Simulation summary

monoclinic HfO2 [P21/c], Ti on Hf's site next to a vacancy of O, in its lowest form at each charge / DFT (r2SCAN) (remark: the supercell may bias an open shell's anisotropy; not checked against measurements) / rate of change of the formation energy with equibiaxial tensile strain in (001), charge +1, Fermi level at the top of the valence band 86 meV/% / first derivative of the defect formation energy with respect to tensile strain, [100] uniaxial stress, q = +1, Fermi level pinned at the top of the valence band 39 meV/%
transition state for the gas-phase protolysis reaction SiH₂INH₂ + NH₃ → SiH₂(NH₂)₂ + HI, step 1 of the 2-step singlet mechanism / ωB97X-D3(BJ) / modulus of the imaginary frequency ω‡ 134 cm-1 / Hirshfeld group charge Q of the atoms originating from the first reactant -0.35 e
wurtzite GaN with 25% Nd on the cation sublattice, zero pressure, single Ga₃₆Nd₁₂N₄₈ SQS realization, lowest switching path found with all atoms free to move independently, 48 f.u. / HSE06 on r²SCAN+rVV10 geometries (remark: the saddle is unconfirmed; 4f levels left out) / calculated electronic band gap (at the transition state) 2.51 eV
disilicon dinitride oxide (Si₂N₂O) [Cmc2₁], aluminum diffusing interstitially, path: the lowest for long-range travel along one line, charge +3 / hybrid DFT (HSE06) (remark: not checked against measurements) / migration energy barrier 0.73 eV / migration volume (positive if pressure raises the barrier) 13.9 Å3 / slope of migration energy vs. tensile biaxial strain in the (001) plane -170 meV/% / slope of the hopping barrier versus tensile strain for uniaxial loading along [100] 74 meV/%
TiN/Al₀.₆₇Sc₀.₃₃N/TiN stack in short circuit ((0001)-oriented wurtzite film, Ti-terminated (111) electrodes), 8 cation planes thick, ordered alloy with zigzag chains of the rarer cation, rock-salt TiN strained to fit the film, abrupt single-domain model, polarized from bottom to top, with one N vacancy in the layer of cation plane 6 from the bottom, one per 55 Å², neutral cell / RPBE on r²SCAN+rVV10 geometries (remark: not checked against measurements; the electrode is strained by up to 5.6%) / vacancy creation energy referred to N₂ at 0 K, with no correction 3.66 eV
amorphous In-Ga-Zn oxide (In:Ga:Zn = 1:1:4), Zn atom (bonded to 4 O; 2.49 Å from the defect) at an O vacancy holding two H (charge +2; as one H on metal and a hydroxyl; the missing O was bonded to 2 In and 2 Zn; nearest metals In at 1.9 Å, Zn at 2.1 Å, Zn at 2.2 Å, Ga at 3.1 Å and In at 3.2 Å) / LAK on r²SCAN geometries (remark: such values missed their lab check; a learned potential made the glass) / electric quadrupole interaction constant C_Q(⁶⁷Zn) 19.3 MHz
gaseous Ru(PF3)5, name: pentakis(trifluorophosphine)ruthenium / ωB97M-V without VV10//ωB97X-D3(BJ) (remark: not checked against measurements) / electronic contribution to the mean static polarizability 22.3 Å3
gallium monoarsenide (GaAs) [F4̄3m], beryllium interstitial at the Ga-core 30-degree Shockley partial, Burgers vector 1/6⟨112⟩, line along ⟨110⟩, glide plane (111), core structure: glide set, with its core atoms paired along the line, one defect per 16.0 Å of line / DFT (r2SCAN) (remark: not checked against measurements) / charge transition level ε(+2/0) in the bulk, relative to the VBM 0.55 eV
cubic calcium difluoride, interstitial sulfur, ground-state configuration along the migration path / hybrid DFT (HSE06) (remark: a rival form or path lies close; not checked against measurements) / lowest eigenvalue of the elastic dipole tensor in charge state +2, with the Fermi level at the VBM (positive for lattice expansion) 15.0 eV / median eigenvalue of Pij for q = +2 and EF = Ev (positive = lattice expansion) 15.0 eV / P_max(q = +2, EF = E_VBM), largest eigenvalue of the elastic dipole tensor (positive = expansion) 16.7 eV
aluminium (Al) [Fm3̄m], decohesion at a (111) layer of nickel atoms substituting for aluminum, Ni areal density 3.63 nm⁻², i.e. 1 per 4 in-plane primitive cells, uncharged cell, interlayer spacing 2.30 Å at the cut / PBEsol on rescaled r²SCAN geometries (remark: the same calculation in r2SCAN missed its lab check) / change in relaxed cleavage energy per nickel atom (energy of segregation from the crystal to the cleaved surface, negative means embrittlement) 0.19 eV / relative change in relaxed work of separation with respect to the pure crystal 5.5 %
wurtzite gallium mononitride [P6₃mc], zinc atom occupying a gallium lattice site complexed with a zinc atom occupying a gallium lattice site, charge -1, spin 1/2, about Cs symmetry, nucleus: Zn with 4 N at 1.99 to 2.06 Å, part of the defect, 2.06 Å from the atom with the most spin, mean of 2 alike / DD-PBE0 on HSE06 geometries / CQ(⁶⁷Zn) 23.5 MHz / ∫(ρ↑ − ρ↓) dV over the atom's Voronoi cell 0.038 electrons
the reaction Al(EtCp)Cl* → AlCl* + (EtCp)* on Al/Co-terminated CoAl(110) / harmonic transition-state theory on r²SCAN+rVV10//rev-vdW-DF2 (remark: the same calculation in rev-vdW-DF2 missed its lab check on barriers; an adsorbate's ring lies on the surface, and has nearly left its metal; the slab's lower magnetic state isn't used) / decadic logarithm of the forward rate coefficient in s⁻¹ at 200 °C 5.8 / decadic logarithm of the forward rate coefficient in s⁻¹ at 300 °C 7.1 / decadic logarithm of the forward rate coefficient in s⁻¹ at 400 °C 8.0
a-InGaO (In:Ga = 1:5), hydroxyl's O at interstitial H (charge +1) / LAK ΔSCF on r²SCAN geometries (remark: a learned potential made the glass; some sites include a lasting rearrangement of the glass) / 1σ of the O 1s CLS (N = 32 sites) 0.41 eV
CH₃OH* dissociation to CH₃* + OH* on Ir(111) with 1.9 acac/nm² preadsorbed, 1.61 nm² cell, acac: acetylacetonate / RPBE//rev-vdW-DF2 (remark: the barrier may be too high, as the path starts above the reactants' lowest state; only an estimate, as no saddle converged; the reactant is unbound in this method, so this means little) / activation energy from the adsorbed reactant 2.15 eV
hydrogen interstitial near the heterointerface of an amorphous La₂O₃ film on amorphous HfO₂, 1.2 Å deep in the amorphous La₂O₃ measured from interface #1, number of bonds: 1 to O for charge +1 e, 3 to La for charge -1 e / DFT (r2SCAN) (remark: one site in one model; includes a wider rearrangement of the stack; the H stays a proton, with its electrons on the stack's own atoms; not converged with the cell's size; the same calculation in HSE06 missed its lab check) / effective correlation energy U (negative for negative-U behavior), charge state 0 -2.12 eV
ordered Hf₀.₅Zr₀.₅O₂ [Pc], gallium atom occupying a hafnium lattice site complexed with a vacant oxygen site, polar orthorhombic phase, Hf and Zr in alternate (001) planes, charge +2, spin 1/2, on the O site with 2 Hf and 1 Zr at a mean 2.11 Å, about C1 symmetry, nucleus: O with 2 Hf at 2.01 to 2.21 Å and 1 Zr at 2.15 Å, 2.7 Å from the atom with the most spin / hybrid DFT (HSE06) / smallest-magnitude principal value of the ¹⁷O hyperfine tensor 0.67 MHz / ¹⁷O A-tensor eigenvalue of intermediate magnitude 0.77 MHz / ¹⁷O principal hyperfine coupling constant (largest in magnitude) -19.3 MHz / core-polarization contribution to the ¹⁷O isotropic hyperfine coupling constant 5.45 MHz
amorphous mixed oxide of indium, gallium and zinc in the atomic proportions 2:3:1, Zn atom (neighbours O at 1.88, 1.94, 1.97 and 2.07 Å; nearest metal Zn at 2.65 Å; 2.69 Å from the defect) at interstitial H (charge +1; as a hydroxyl; nearest metals Zn at 2.5 Å, In at 2.7 Å, Zn at 2.7 Å, In at 2.8 Å and Ga at 3.1 Å) / r²SCAN ΔSCF (remark: not checked against measurements; a learned potential made the glass; includes a lasting rearrangement of the glass; without the cell's charged background, about 0.2 eV higher per unit of positive charge) / ΔEB(Zn 2p) with respect to the pristine-film Zn average -0.23 eV
O vacancy with added F near the amorphous Al₂O₃/amorphous InGaZnO₄ interface, distance from interface 2 into the amorphous InGaZnO₄: 0.7 Å / DFT (r2SCAN) (remark: one site in one model; a lower structure may be missing; not checked against measurements) / F binding energy relative to interstitial F 6.3 Å into a-InGaZnO₄, positive if bound, EF at the VBM of a-InGaZnO₄ 2.27 eV
low-cristobalite SiO₂ (101) facet carrying trimethylsilyloxy groups at 2.4/nm² and OH at 2.4/nm², O atom (in a molecule with no bond to the surface; bonded to C; accepting 2 H bonds from O) of intact adsorbed 2,2,6,6-tetramethyl-3,5-heptanedione (enol), θ = 0.61 nm⁻² / PBEsol ΔSCF on r²SCAN+rVV10 geometries (remark: not checked against measurements; one of several forms of this termination) / core-level O 1s binding-energy shift (relative to O bonded to C in gaseous Hthd) -0.03 eV
amorphous mixed oxide of indium, gallium and zinc in the atomic proportions 1:4:1, O atom (bonded to 2 Ga and 1 Zn; 3.23 Å from the defect) at an O vacancy holding two H (charge +2; as one H on metal and a hydroxyl; the missing O was bonded to 3 Ga and 1 Zn; nearest metals Ga at 1.8 Å, Ga at 2.0 Å, Ga at 2.4 Å, Zn at 2.7 Å and Ga at 3.5 Å) / DFT (r2SCAN) (remark: such values missed their lab check; a learned potential made the glass; the sign means little, as η is near 1) / ¹⁷O NMR quadrupolar coupling parameter C_Q 3.79 MHz / quadrupolar asymmetry parameter ηQ 0.93
a-SiOₓ with x = 1.5 and one extra Ge atom, mean over the most stable site of each cell / r²SCAN+rVV10 on r²SCAN geometries (remark: not checked against measurements; the glass is a bond-switching model; charge or spin leaves the guest in some cells; inside a band) / (+/2+) CTL above the VBM -0.42 eV
am-In₂O₃, O atom (bonded to 4 In at 2.16 to 2.24 Å), pristine, quenched model 5 / LAK on r²SCAN geometries (remark: such values missed their lab check; a learned potential made the glass) / ¹⁷O NMR quadrupolar coupling parameter C_Q 1.89 MHz
germanium-doped rocksalt Zn₀.₆₇Mg₀.₃₃O, dopant site fraction 4.17%, compensating cation-vacancy site fraction 4.17%, zero external stress, random alloy modelled by one Zn₂₈Mg₁₆Ge₂O₄₈ SQS / r²SCAN+rVV10 / effective coordination number of Zn 5.9 / mean bond length of zinc atoms 2.118 angstrom / effective coordination number of Mg 5.9 / mean bond length of magnesium atoms 2.095 angstrom / effective coordination number of Ge 5.9 / mean bond length of germanium atoms 1.918 angstrom
niobium disilicide (NbSi₂) [P6₂22], lanthanum diffusion by exchange with a vacancy, substitutional on the Si site, paired with a Si vacancy, chemical potentials limited by the elemental phases or spontaneous vacancy formation, competing compounds neglected / DFT (r2SCAN) (remark: this method missed its lab check; diffusion in real samples may be far faster) / activation energy of diffusion with equilibrium vacancies, Nb-rich 1.35 eV / activation energy of diffusion with equilibrium vacancies, Si-rich 2.15 eV